Computed values

At the r2SCAN level, cubic AlMo<sub>3</sub> [#223] (Cr<sub>3</sub>Si structure, sheared on the (011) plane in the [100] direction, all other stresses zero) shows an interatomic distance of the most elongated Mo-Al neighbor pair at 0% applied shear strain of 2.765 Å, an interatomic distance of the most elongated Mo-Al neighbor pair at 1.4% applied shear strain of 2.774 Å, an interatomic distance of the most elongated Mo-Al neighbor pair at 3.5% applied shear strain of 2.789 Å, an interatomic distance of the most elongated Mo-Al neighbor pair at 7% applied shear strain of 2.816 Å, an interatomic distance of the most elongated Mo-Al neighbor pair at 10.5% applied shear strain of 2.844 Å and an interatomic distance of the most elongated Mo-Al neighbor pair at 14% applied shear strain of 2.875 Å.